Substitutional phosphorus on the oxygen site in baddeleyite-type HfO₂ (threefold O site, charge -1, P relaxed off the site) was studied in DFT-HSE06, where its on-site force constant of P along the softest direction equals 9.7 eV/Å², its on-site force constant of P along the intermediate principal axis equals 12.4 eV/Å² and its on-site force constant of P along the stiffest direction equals 31.9 eV/Å².

Phosphorus at an interstitial site in MgO (charge -1) was studied in DFT-HSE06, where its on-site force constant of P along the softest direction equals 21.3 eV/Å², its on-site force constant of P along the intermediate principal axis equals 21.3 eV/Å² and its on-site force constant of P along the stiffest direction equals 41.9 eV/Å².